Simulation summary

Formula	Symmetry	Functional	Result
orthorhombic CrVO4	Cmcm	r2SCAN with spin–orbit coupling	MAE/V 0.058 MJ/m³; magnetocrystalline energy 0.025 meV per magnetic atom
Pu2Ba5O12	P-1	r2SCAN+U	E_f -2.81 eV/atom